We ran PBEsol on copper(I) gallium oxide (I-42d) and found that its energy of formation is -1.24 eV per atom.